Simulation summary

r2SCAN meta-GGA run on BaAg2SiSe2Te2 in Fmm2, Cl substituting for Se, 1 in 8 (remark: doubtful) finished: substitution energy = 0.34 eV
MACE-MPA-0 (machine-learned potential) run on tantalum niobium nitride (Ta₇NbN₄) in P3m1, B replacing N (site 4 of 4), 1 in 16 finished: substitution energy = 1.53 eV
PET-OMat-S (machine-learned potential) run on TiAu₂Cu intermetallic in P4/mmm, Pt replacing Au, 1 in 16 (remark: doubtful: the cells may differ in a second way, such as a distortion that only some of them made, so their differences needn't come from the stated change) finished: substitution energy = -0.64 eV
HSE06 hybrid DFT run on NaBH₃ in P1̄, Li replacing Na, 1 in 12 finished: substitution energy = 0.04 eV
DFT (PBEsol) run on D022 Pd₃Ta in I4/mmm, Ni replacing Ta, 1 in 9 finished: substitution energy = 2.06 eV
HSE06 hybrid DFT run on beta2-ThNa₂F₆, S replacing F (3-fold site), 1 in 18 finished: substitution energy = 5.69 eV
PBEsol+D3(BJ) run on NaLiH2S2 in C2, I substituting for S, 1 in 8 (remark: doubtful: it includes the strain energy of another functional's geometry) finished: substitution energy = 1.66 eV
HSE06 hybrid DFT run on hafnium niobium nitride (HfNbN₂) in P6̄m2, Ta replacing Nb (site 1 of 2), 1 in 12 finished: substitution energy = 0.08 eV
HSE06 hybrid DFT run on Zn₇S₃Se₄ in R3m, P replacing Se (site 2 of 4), 1 in 12 (remark: doubtful: it includes the strain energy of another functional's geometry) finished: substitution energy = 2.44 eV
r2SCAN meta-GGA run on magnesium metasilicate post-perovskite in Cmcm, In replacing Si, 1 in 12 finished: substitution energy = 6.62 eV
r2SCAN+D3(BJ) run on sodium mercury tin selenide (Na₂HgSnSe₄) in I4̄, In replacing Hg, 1 in 4 (remark: doubtful: it includes the strain energy of another functional's geometry) finished: substitution energy = -0.23 eV
DFT (PBEsol) run on Sc₅Ir₃ intermetallic in P1̄, Hf replacing Sc (site 2 of 3), 1 in 20 finished: substitution energy = 0.17 eV
SevenNet-l3i5 (machine-learned potential) run on Pt₂CuAl intermetallic in P4/mmm, Ni replacing Cu, 1 in 8 finished: substitution energy = 0.36 eV
PET-OMAD-S (machine-learned potential) run on Al₆Ga₂N₇P in P3m1, Pb replacing Al (site 6 of 6), 1 in 18 finished: substitution energy = 5.69 eV
r2SCAN+D3(BJ)-ATM run on magnesium mercury zinc telluride (Mg₃HgZn₄Te₈) in P3m1, Cu replacing Zn (site 1 of 4), 1 in 12 finished: substitution energy = 1.50 eV
r2SCAN meta-GGA run on Ca₃SiO in Imma, S replacing Si, 1 in 6 finished: substitution energy = -0.53 eV
HSE06 hybrid DFT run on wolframite-type scandium orthotantalate in P2/c, Ge replacing Sc, 1 in 4 (remark: doubtful: it includes the strain energy of another functional's geometry) finished: substitution energy = 7.86 eV
HSE06 hybrid DFT run on scandium indium nitride (ScInN₂) in Pmma, As replacing N (next to 5 In and 1 Sc), 1 in 16 finished: substitution energy = 3.15 eV
BEEF-vdW run on Nb₂WMo₄ intermetallic in R3m, Cr replacing Mo (next to 4 Mo and 4 Nb), 1 in 16 (remark: doubtful: it includes the strain energy of another functional's geometry) finished: substitution energy = 0.47 eV
r2SCAN+rVV10 run on WCuO₃F₂ in P2₁/m, Fe replacing Cu, 1 in 4 finished: substitution energy = -1.90 eV
DFT-LDA run on H2MnOCl2 in Pnma, N substituting for O, 1 in 8 (remark: doubtful: it includes the strain energy of another functional's geometry) finished: substitution energy = 3.03 eV
vdW-DF2 run on titanium tin oxide (Ti₃SnO₈) in P2, Cl replacing O (site 2 of 4), 1 in 32 (remark: doubtful: it includes the strain energy of another functional's geometry) finished: substitution energy = 3.41 eV
MACE-MPA-0 (machine-learned potential) run on gamma-germanium monoselenide, Au replacing Ge (site 1 of 2), 1 in 16 (remark: doubtful: it includes the strain energy of another functional's geometry) finished: substitution energy = 0.78 eV
BEEF-vdW run on Al3PSb2 in P3m1, Si substituting for P (site 2 of 2), 1 in 8 finished: substitution energy = 1.53 eV
PET-OMat-S (machine-learned potential) run on Mo₄TaS₆Se₄ in Cm, Bi replacing Se (site 2 of 4), 1 in 8 (remark: doubtful: it includes the strain energy of another functional's geometry) finished: substitution energy = 1.62 eV
DFT (PBEsol) run on Ni₂CuAl₃ intermetallic in P4/mmm, Mn replacing Cu, 1 in 4 finished: substitution energy = 0.23 eV
r2SCAN+SOC run on Ti₂Ag intermetallic in I4/mmm, Pb replacing Ag, 1 in 9 finished: substitution energy = 0.07 eV
HSE06 hybrid DFT run on strontium manganese fluoride (SrMnF₆) in R3̄m, S replacing F, 1 in 24 (remark: doubtful: the run may have ended in a false, metastable or unconverged electronic or spin state) finished: substitution energy = 5.12 eV
DFT (PBEsol) run on cadmium(II) sulfide in Cm, P replacing S (site 4 of 6), 1 in 24 finished: substitution energy = 2.33 eV
r2SCAN+SOC run on Ag4CuIn in P4/mmm, Pd substituting for Ag (13-fold site), 1 in 16 (remark: doubtful: it includes the strain energy of another functional's geometry) finished: substitution energy = -0.45 eV
r2SCAN meta-GGA run on C15 Ir₂Sc, Hf replacing Sc, 1 in 8 finished: substitution energy = 0.27 eV
r2SCAN meta-GGA run on Sn₂La₆Te₃S in P1̄, K replacing La (next to 2 S, 1 Sn and 3 Te), 1 in 18 finished: substitution energy = 1.02 eV